We ran MACE-MPA-0 (machine-learned potential) on the (001) surface of Fe4Co (I4/mmm) (14.1 Å film) and found that its surface energy is 2.69 J/m2. We ran rVV10 on the HfCaSi2(0 1 0) surface (No. 38) (4.0 Å film) (remark: doubtful: it includes the strain energy of another functional's geometry) and found that its surface energy is 1.52 J/m2. When the AgLiSe(1 0 0) surface (No. 4) (12.3 Å film) is calculated with vdW-DF-cx (remark: doubtful: it includes the strain energy of another functional's geometry), the surface energy is 0.62 J/m2. We ran PBEsol on the (1 1 0) surface plane of hafnon (hafnium(IV) silicate) (11.6 Å film) and found that its surface energy is 1.37 J/m2. We ran PBEsol on the ScYN2(1 1 0) surface (No. 123) (11.8 Å film) (remark: doubtful: it includes the strain energy of another functional's geometry) and found that its surface energy is 1.07 J/m2. We ran MS2 on the AlGa2P3(11-20) surface (No. 156) (5.7 Å film) (remark: doubtful: it includes the strain energy of another functional's geometry) and found that its surface energy is 0.99 J/m2. We ran LDA on the (110) surface of MnNiZn2 (P4/mmm) (7.4 Å film) and found that its surface energy is 2.05 J/m2. When the rock-salt calcium monoselenide(0 0 1) surface (No. 225) (14.7 Å film) is calculated with PBEsol, the surface energy is 0.43 J/m2. When the GaIn2As3(0 1 0) surface (No. 9) (19.0 Å film) is calculated with PBEsol, the surface energy is 0.60 J/m2. When the ordered W0.6Mo0.4(1 0 0) surface (No. 12) (12.8 Å film) is calculated with PET-OMAD-S (machine-learned potential), the surface energy is 3.62 J/m2. We ran PBEsol on the NiFeB(1 1 0) surface (No. 69) (3.6 Å film) and found that its surface energy is 2.72 J/m2. We ran PBE on the (0 0 1) surface plane of LiNiO2 (lithium nickel dioxide) (No. 141) (4.2 Å film) and found that its surface energy is 1.14 J/m2. When the (110) surface of AgCuAl2 (P4mm) (9.9 Å film) is calculated with PBEsol, the surface energy is 1.23 J/m2. We ran PBEsol on the (0001) surface of ThCd3 (P63/mmc) (9.8 Å film) and found that its surface energy is 1.05 J/m2. We ran RPBE on the (110) surface of FePt2Ni (Pmmm) (8.6 Å film) (remark: doubtful: it includes the strain energy of another functional's geometry) and found that its surface energy is 1.66 J/m2. We ran optB88-vdW on the ordered ZrSi0.5Ge0.5(0 1 0) surface (No. 31) (21.0 Å film) (remark: doubtful: it includes the strain energy of another functional's geometry) and found that its surface energy is 2.18 J/m2.